Simulation summary

A surface Hf atom (bonded to 4 O, and to 2 O of the adsorbate; 0.8 Å below the adsorbate-free surface's top heavy atom) beside reacted H2O2 (split into HO2 (on Hf) and H (on O)) on bare monoclinic-phase HfO2 (001) substrate (surface concentration Γ = 0.95 nm⁻²) was studied in r²SCAN on r²SCAN+rVV10 geometries (remark: the surface is metastable, as it has a lower form; other products may be lower), where its Bader charge on Hf in the ground state equals 2.57 e and its Hf Bader charge (core-hole state, incl. hole charge) equals 2.71 e. Hf on Al's site next to N on O's site in rhombohedral LaAlO3 (R-3c) (charge +2, atom: Hf with 5 O at 2.01 to 2.03 Å and 1 N at 2.13 Å, part of the defect) was studied in r²SCAN, where its ground-state Bader charge of Hf equals 2.50 e.